At the r²SCAN level, Y₂GaGe (Amm2, No. 38) shows an enthalpy of formation of -0.9 eV per atom.